HSE06-D3(BJ)//r2SCAN+rVV10 predicts that the reaction O-H* + YCp3 → O-Y(C5H5)2* + CpH (first ligand exchange) on SiO2(101) surface (α-cristobalite) bearing 4.9 OH/nm² as single silanols (in-plane supercell area 1.63 nm²) (remark: not checked against measurements) has an adsorption energy before reaction (negative if bound) of -1.50 eV, a reaction energy (from the separated reactants to the separated products) of -0.84 eV, a reaction energy (from the separated reactants to the separated products, at the best site found) of -1.10 eV, a reaction energy (from the separated reactants to the adsorbed products, before desorption) of -1.51 eV and a desorption energy of the gaseous product of 0.68 eV.
HSE06-D3(BJ)//r2SCAN+rVV10 with a CCSD(T) cluster correction gives the etch step (*Si)GeI3 + HCl(g) → *SiH + GeI3Cl(g) (HCl breaking the last Ge-Si back bond) on Si(111) capped by a monolayer of H, one on each topmost Si (1.15 nm² slab cell) (remark: not checked against measurements) an adsorption energy before reaction (negative if bound) of -0.23 eV, a reaction energy (from the separated reactants to the separated products) of 0.45 eV, a reaction energy (from the separated reactants to the adsorbed products, before desorption) of 0.06 eV and a desorption energy of the gaseous product of 0.39 eV.